Computed values

DFT (PBEsol) predicts that Fe_5 cluster adsorbed on a freestanding MoS<sub>2</sub> monolayer with a top-side S vacancy concentration of 1/16 (lowest-lying isomer found, unreacted with the support) (remark: the same calculation in r2SCAN+rVV10 missed its lab check; each separated part has a vacancy of its own; rests on an intact structure that is metastable against reacting with the surface) has an E_(N−1) + E<sub>1</sub> − E<sub>N</sub> (adsorbed clusters and isolated adatom) of 0.11 eV and a fragmentation energy into adsorbed clusters of 3 and 2 atoms of 0.21 eV.

r²SCAN+rVV10 predicts that Cu_5 supported on non-terminated Ge(100) with a p(2×2) buckled-dimer structure (lowest-lying isomer found, unreacted with the support) (remark: this method missed its lab check; an atom lies within the surface; may include a change of the surface itself; includes the cost of raising sunken adatoms to the surface; includes a change of depth between the clusters; rests on an intact structure that is metastable against reacting with the surface) has an E_(N−1) + E<sub>1</sub> − E<sub>N</sub> (adsorbed clusters and isolated adatom) of 0.02 eV.

DFT (PBEsol) predicts that a 4-atom Ag cluster on bare InP(110) (lowest form found, unreacted with the surface) (remark: the same calculation in r2SCAN+rVV10 missed its lab check; an atom lies within the surface; includes a change of depth between the clusters) has an E_(N−1) + E<sub>1</sub> − E<sub>N</sub> (adsorbed clusters and isolated adatom) of 0.98 eV and a fragmentation energy into adsorbed clusters of 2 and 2 atoms of 0.28 eV.

RPBE predicts that Bi_6/(2×1)-O/Mo(110) (θ_O = 0.5 ML, O at 3-fold hollow sites) (lowest-lying isomer found, unreacted with the support) (remark: the same calculation in r2SCAN+rVV10 missed its lab check; a larger cell may hold a lower, longer shape; rests on an intact structure that is metastable against reacting with the surface; a cluster changed between flat and heaped in this method; the flat form isn't level) has an E_(N−1) + E<sub>1</sub> − E<sub>N</sub> (adsorbed clusters and isolated adatom) of -0.07 eV.

DFT (PBEsol) gives Al_6/TaC(100) (clean surface) (lowest-lying isomer found, unreacted with the support) (remark: the same calculation in r2SCAN+rVV10 missed its lab check; a larger cell may hold a lower, longer shape) an E_(N−1) + E<sub>1</sub> − E<sub>N</sub> (adsorbed clusters and isolated adatom) of 0.55 eV.

DFT (PBEsol) predicts that the m-WO<sub>3</sub>(001)-supported Rh_6 cluster (bare support) (lowest-lying isomer found, unreacted with the support) (remark: the same calculation in r2SCAN+rVV10 missed its lab check; may include a change of the surface itself) has an E_(N−1) + E<sub>1</sub> − E<sub>N</sub> (adsorbed clusters and isolated adatom) of 0.92 eV.

DFT (PBEsol) gives Fe_3/GaAs(110) (clean surface) (lowest-lying isomer found, unreacted with the support) (remark: the same calculation in r2SCAN+rVV10 missed its lab check; an atom lies within the surface; rests on an intact structure that is metastable against reacting with the surface; its magnetic state differs between methods) an E_(N−1) + E<sub>1</sub> − E<sub>N</sub> (adsorbed clusters and isolated adatom) of 1.45 eV.

r²SCAN+rVV10 gives Pt_5 on β-Si<sub>3</sub>N<sub>4</sub>(10-10) (4.5 NH<sub>2</sub> nm⁻² and 4.5 NH nm⁻²) (lowest-lying isomer found, unreacted with the support) (remark: this method missed its lab check; an atom lies within the surface; may include a change of the surface itself; a lower flat form between the capping groups may have been missed; rests on an intact structure that is metastable against reacting with the surface; the flat form isn't level) an E_(N−1) + E<sub>1</sub> − E<sub>N</sub> (adsorbed clusters and isolated adatom) of 1.80 eV.

rev-vdW-DF2 predicts that a 6-atom Fe cluster on α-cristobalite SiO2(101) with 4.9 F per nm² (lowest form found, unreacted with the surface) (remark: the same calculation in r2SCAN+rVV10 missed its lab check; rests on an intact structure that is metastable against reacting with the surface) has an E_(N−1) + E<sub>1</sub> − E<sub>N</sub> (adsorbed clusters and isolated adatom) of 3.32 eV, a fragmentation energy into adsorbed clusters of 4 and 2 atoms of 3.97 eV and a fragmentation energy into adsorbed clusters of 3 and 3 atoms of 4.88 eV.

rev-vdW-DF2 gives Fe_5/GaN(10-10) (clean surface) (lowest-lying isomer found, unreacted with the support) (remark: the same calculation in r2SCAN+rVV10 missed its lab check; the intact adatom is only metastable; rests on an intact structure that is metastable against reacting with the surface) an E_(N−1) + E<sub>1</sub> − E<sub>N</sub> (adsorbed clusters and isolated adatom) of 1.68 eV.